## Sc3Au (Immm, #71)
r²SCAN results
calculated band gap: 0.00 eV

## La2AgIn8 (P4/mmm, #123)
r²SCAN results
electrons per atom (filled shells, In 5s): 1.2
band centre from the Fermi level (filled shells, In 5s): -5.30 eV
electrons per atom (filled shells, In 5p): 1.8
band centre from the Fermi level (filled shells, In 5p): -2.79 eV

## La2Ru3Ir (R-3m, #166)
r²SCAN results
mean Bader basin volume (La): 19.1 Å³
mean Bader basin volume (Ru): 18.1 Å³
mean Bader basin volume (Ir): 20.9 Å³

## La3Ga8 (Immm)
r²SCAN results
permittivity at 633 nm (ε1): 0.64
permittivity at 633 nm (ε2): 25

## C13H12N2O2 (P-1, #2)
r2SCAN+rVV10 results
electron density of states mass: 11 m_e
effective density of conduction states at 300 K: 9e+20 per cm³
distance to the next conduction band: 0.23 eV
hole mass: 7.7 m_e
hole density of states mass: 8.2 m_e
effective density of valence states at 300 K: 5.9e+20 per cm³

## BaAu4Al8Ge (P4mm, #99)
r²SCAN results
elastic constant (C11): 172 GPa
elastic constant (C12): 43.7 GPa
elastic constant (C13): 65.6 GPa
elastic constant (C33): 125 GPa
elastic constant (C44): 54.6 GPa
elastic constant (C66): 36.6 GPa

## Cs2RbBr3 (P-3m1, #164)
r2SCAN+rVV10 results
volume: 44.6 Å³ per atom

## Sr6Ir2In (Immm)
r²SCAN results
formation energy: -0.26 eV per atom

## Sr4AmTi5O15 (C2/m, #12)
r2SCAN+U results
volume: 12.0 Å³ per atom

## Cr2NiB2 (Immm, #71)
r2SCAN shifted to the HSE06 gap results
calculated onset above band gap: 0.40 eV
onset of direct absorption at 10 per μm: 1.21 eV
direct absorption at 589 nm: 96 per μm
efficiency of an ideal solar cell 0.5 μm thick by direct absorption: 18.2 %

## TaNbWMo3 (P21/m)
r²SCAN results
electrons per atom (filled shells, Mo 4d): 5.2
band centre from the Fermi level (filled shells, Mo 4d): -2.50 eV

## NiRh2Se4 (C2/m, #12)
HSE results
mean electron effective mass: 0.36 electron masses

## PbGeTe2 (R-3m, #166)
r2SCAN+rVV10 shifted to the HSE06 gap results
refractive index at 589 nm (across c): 5.45
refractive index at 589 nm (along c): 5.44

## Sr2Pd5Cu5 (Pmmm)
r²SCAN results
volume: 17.1 Å³ per atom

## La2MgAg4Sn3 (P-4m2, #115)
r²SCAN results
states at the Fermi level: 0.37 per eV per atom

## Ti3CoTe (P21/m, #11)
r²SCAN results
mean field temperature: 96 K
Curie Weiss temperature: 95 K